Simulation summary

When the cubic BaTaO₃(210) surface (Pm-3m) is calculated with r²SCAN+rVV10, the E_surf is 1.6 J m-2.
We ran DFT-r2SCAN on the cubic LuHf₃Pt₄Sn₄(100) surface (P-43m) and found that its E_surf is 1.7 J m-2.
When the monoclinic TlVCl₆(201) surface (C2/c) is calculated with r²SCAN+rVV10 (remark: may be polar), the E_surf is 0.3 J m-2.
When the (101) surface of Pt2Mo-type MoNi2 (Immm) (no spin) is calculated with DFT-r2SCAN, the E_surf is 2.5 J m-2.